Within DFT (r2SCAN), DyGaO3 [#62] (at 600 kelvin) is found to have a wavenumber below which vibrational modes carry 50% of the heat current of 66 1/cm and a wavenumber below which vibrational modes carry 90% of the heat current of 259 1/cm. antifluorite Na2S [Fm-3m] (at 300 K) was studied in DFT (r2SCAN), where its wavenumber below which vibrational modes carry 50% of the heat current equals 95 1/cm and its wavenumber below which vibrational modes carry 90% of the heat current equals 179 1/cm.